First-principles data

Formula  Space group  System  Functional  Remark  Density of electronic states g(E) within roughly 0.4 eV on either side of the Fermi level [states/eV per atom]
RuCuAl2  Amm2  -  PBEsol  -  0.332
Hf3CN2  P-3m1  Pb substitutional on Hf (Pb_Hf) (site 2 of 3), 16.7% Pb doping  PBEsol  -  0.183
Ta2WMoS8  Pmm2  neutral O interstitial (O_i), 24-atom host supercell  r2SCAN  doubtful: the cell, or its vacuum, may be too small for this result  0.203
Hf2ZrN2  P2/m  -  LAK  -  0.318